We ran PBE+U on monoclinic NiBa$_2$B$_2$O$_6$ (C2/m) and found that its enthalpy of formation is -2.80 eV atom⁻¹. We ran revPBE on kalininite (zinc thiochromite) (remark: doubtful: it includes the strain energy of another functional's geometry) and found that its enthalpy of formation is -0.71 eV atom⁻¹. When orthorhombic FeNa$_2$O$_3$ (Cmc2$_1$) is calculated with vdW-DF2 (remark: doubtful: it includes the strain energy of another functional's geometry), the enthalpy of formation is -1.82 eV atom⁻¹. When rhombohedral Ti$_2$MnMgO$_6$ (R3) is calculated with GGA-PBE, the enthalpy of formation is -2.71 eV atom⁻¹. When InGaBSb3 (Imm2) is calculated with PET-MAD-S 1.6 (machine-learned potential), the enthalpy of formation is 0.12 eV atom⁻¹. We ran PBE+U on Eu2Si5N8 (Pmn21) and found that its enthalpy of formation is -1.38 eV atom⁻¹. We ran DFT-LDA on trigonal In$_2$CdAg$_2$S$_5$ (P3m1) (remark: doubtful: it includes the strain energy of another functional's geometry) and found that its enthalpy of formation is -0.31 eV atom⁻¹. We ran PET-MAD-S 1.6 (machine-learned potential) on trigonal Al$_2$GaN$_3$ (P3m1) (P3m1 site ordering, fraction of unlike pairs = 33%) and found that its enthalpy of formation is -1.32 eV atom⁻¹.